Calculated properties

| Compound | Space group | Case | Functional | Remark | Result |
|---|---|---|---|---|---|
| Gd3MoC7 | Cmcm | - | PBE+U | - | energy of formation 0.3 eV per atom |
| PbZn2N2 | P-3m1 | - | GGA-PBEsol | - | energy of formation 0.3 eV per atom |
| GaNbO4 | Cmmm | - | GGA-PBE | without LO-TO splitting | top optical phonon 772 cm⁻¹ |
| marcasite FeS2 | Pnnm | +1.6% uniaxial strain along [001] | DFT-LDA | - | longest distance from Fe to its first shell of neighbours 2.210 Å; mean transverse strain -0.369 % |